* SiC in P63mc, Ga on Si's site at the double Shockley stacking fault (6,2) on (0001), 4H polytype, Zhdanov numbers counted towards the Si face, charge -1, relative to its hexagonal site in the bulk on the polar fault's lower-energy side: PBEsol on rescaled r2SCAN geometries (VASP) (remark: not checked against measurements; uncertain by about 0.01 eV from the potential step across the fault) segregation energy E_seg (negative if favorable) in locally cubic stacking, 0.9 Å from the fault center on the anion-face side 0.214 eV, segregation energy in a cubic-stacked layer 1.6 Å from the fault centre towards the cation face 0.149 eV, segregation energy in a cubic-stacked layer 4.1 Å from the fault centre towards the cation face 0.082 eV
* germanium in P63/mmc, Pb on Ge's site at the I3 (T2) stacking fault on (0001), q = 0, with respect to the same defect in the bulk: HSE06 on r2SCAN geometries (VASP) (remark: not checked against measurements) E_seg (hexagonal stacking, 1.2 Å from the fault midplane) 0.001 eV, relative energy of the site with local cubic stacking at a distance of 2.1 Å from the middle of the fault 0.039 eV
* gallium arsenide in F-43m, Ge on As's site at the intrinsic stacking fault on (111), -1 charge state, referenced to the corresponding bulk site on the energetically favored side of the polar fault: HSE06 on r2SCAN geometries (VASP) (remark: not checked against measurements; uncertain by about 0.005 eV from the potential step across the fault) relative defect energy ΔE at a hexagonal (h) site 0.4 Å from the fault mid-plane towards the anion-polar face 0.016 eV, site energy at 2.9 Å from the fault center toward the cation face (hexagonal stacking) 0.012 eV, segregation energy E_seg (negative if favorable) in locally cubic stacking, 3.7 Å from the fault center on the anion-face side 0.006 eV
* gallium phosphide in F-43m, As on P's site at the antiphase boundary on (110), laterally shifted from the ideal geometry, q = 0, referenced to the corresponding bulk site: r2SCAN (VASP) (remark: not checked against measurements; the reference site may not be converged) site energy ΔE with a coordination shell of 1 P and 3 Ga, 1.0 Å from the central plane of the planar defect 0.021 eV, segregation energy at a site with 4 gallium neighbours, 2.9 Å from the fault centre 0.033 eV, segregation energy at a site with 4 gallium neighbours, 4.8 Å from the fault centre -0.008 eV, segregation energy at a site with 4 gallium neighbours, 6.8 Å from the fault centre 0.024 eV
* aluminum in Fm-3m, Ti on Al's site at the coherent twin boundary on (111), bulk site taken as the zero of energy: RPBE on rescaled r2SCAN geometries (VASP) (remark: not checked against measurements; the reference site may not be converged) E_seg (hexagonal stacking, 0.0 Å from the fault midplane) -0.008 eV, relative energy of the site with local cubic stacking at a distance of 2.3 Å from the middle of the fault 0.085 eV
* silicon in Fd-3m, Al on Si's site at the intrinsic stacking fault on (111), q = 0, with its own carrier (heavy-doping limit), referenced to the same site in the bulk: PBEsol on rescaled r2SCAN geometries (VASP) (remark: not checked against measurements) E_seg (hexagonal stacking, 0.4 Å from the fault midplane) -0.126 eV, E_seg (hexagonal stacking, 2.8 Å from the fault midplane) -0.090 eV